Computed values

CsKSiOSe2 (P-1) / r2SCAN+rVV10 shifted to the HSE06 gap / direct absorption edge (α = 1 μm⁻¹) 4.11 eV / calculated absorption edge offset above E_g 0.43 eV / direct absorption edge (α = 10 μm⁻¹) 4.69 eV / α at 589 nm (direct transitions only) 0.00 per μm / ideal solar conversion efficiency of a 0.5 micron thick PV cell without phonon-assisted absorption 0.0 %
monoclinic Sn₅CaSe₆ (C2/m, No. 12) / r2SCAN+rVV10 / CBM effective mass 0.18 m₀